Computed values

| Compound | Space group | System | Functional | Remark | Result |
|---|---|---|---|---|---|
| monoclinic hafnia | P2_1/c, no. 14 | Al_{Hf}–Va_{O} center, lowest-energy structure taken separately for each charge | DD-r2SCAN | not checked against measurements | P_min (q = -1, E_F at VBM), lowest principal value of the elastic dipole tensor P_ij (P > 0 for expansion) -15.7 eV; intermediate principal double-force moment of the defect (elastic dipole, positive = expansive), charge -1, Fermi level at the top of the valence band -4.4 eV; highest principal component of the elastic dipole tensor, P_max (charge state -1, Fermi level at the valence band maximum, positive for expansion of the host) -2.7 eV |
| 3C-SiC | F-43m | B on Si's site next to B on Si's site, in its lowest form at each charge | hybrid DFT (HSE06) | the pair may not be bound; not checked against measurements | P_min (q = -2, E_F at VBM), lowest principal value of the elastic dipole tensor P_ij (P > 0 for expansion) -17.5 eV; intermediate principal double-force moment of the defect (elastic dipole, positive = expansive), charge -2, Fermi level at the top of the valence band -17.4 eV; highest principal component of the elastic dipole tensor, P_max (charge state -2, Fermi level at the valence band maximum, positive for expansion of the host) -17.1 eV |